[rev-vdW-DF2] the reaction MoH(NH2)Cp2* → MoHCp2* + NH2* on Mo/N-terminated β-Mo2N(001): Mo-N separation at the saddle point for the dissociating bond = 2.78 Å, transition-state imaginary-mode wavenumber with immobile slab atoms, sign dropped = 289 cm⁻¹, Q_ads^TS (Bader, net) = -1.27 e, ΔZPE‡ (forward) = -0.07 eV